We ran MACE-MPA-0 (machine-learned potential) on tetragonal YAsTe (P4/nmm, no. 129) and found that its formation enthalpy is -1.18 eV/atom.
We ran DFT-r2SCAN on trigonal In4P3Sb (P3m1, no. 156) and found that its cell volume per atom is 28.0 A^3/atom.